Computed values

ordered Mg₀.₅Zn₀.₅Te [Pmn2₁] by HSE06 → computed bandgap energy 2.70 eV
Ti3NbC [C2/m] by r2SCAN → electrical resistivity of a square nanowire 8 nm wide at room temperature (r2SCAN, with any SOC correction) 117.3 μΩ·cm, τ_Drude (300 K, r2SCAN, SOC-corrected where applicable) 6.4 fs, electrical resistivity due to phonon scattering at 77 K in the Ziman approximation, using r2SCAN with any correction for spin-orbit interaction 16.52 μΩ·cm, plasma energy ħω_p calculated with r2SCAN, including any SOC shift 2.63 eV, temperature coefficient of the phonon-limited resistivity at room temperature (r2SCAN, with any spin-orbit correction) 0.374 % per K, resistivity along the most resistive direction divided by that along the least resistive (r²SCAN, any spin-orbit correction included) 1.23
Mg₃TiNi₂ [Fd3̄m] by r2SCAN → computed bandgap energy 0.00 eV
CdGa₄As₄S [R3m], wavelength: 10600 by crystal optics for second-harmonic generation (r2SCAN+rVV10's bands, shifted to HSE06's gap) → SHG walk-off angle (best PM direction, 10600 nm fundamental) 1.4 degrees, optical anisotropy Δn (10600 nm) 0.094, min. phase-matched λ2ω 1119 nm